GGA-PBEsol gives baddeleyite (ZrO2) a shortest distance from O to its first shell of neighbours of 2.052 Å and a longest distance from O to its first shell of neighbours of 2.251 Å.
PBE+D3(BJ) gives brucite MgH2O2 (+1% uniaxial strain along [11-20], other dimensions held) (remark: doubtful) a shortest distance from O to its first shell of neighbours of 0.965 Å and a longest distance from O to its first shell of neighbours of 0.965 Å.